First-principles data

Calculations on a Ga atom (neighbours O at 1.84, 1.87, 1.92, 1.97 and 2.06 Å; nearest metal Ga at 2.76 Å; 4.27 Å from the defect) at interstitial H (charge 0; as unbonded H; nearest metals Zn at 2.4 Å, Ga at 2.6 Å, Ga at 2.7 Å, Ga at 2.7 Å and Ga at 2.8 Å) in amorphous Ga-Zn-O with Ga:Zn = 5:1 with HSE06 on r2SCAN geometries (remark: a learned potential made the glass; this method's Ga and In couplings were 30 to 70% too small in two measured radicals; the isotropic part lacks core polarization; this form is never the stable one in HSE06) yield an isotropic ⁶⁹Ga hyperfine coupling of 21.6 MHz, a principal ⁶⁹Ga hyperfine value (smallest in size) of 19.9 MHz, a principal ⁶⁹Ga hyperfine value (middle in size) of 19.9 MHz and a principal ⁶⁹Ga hyperfine value (largest in size) of 25.0 MHz.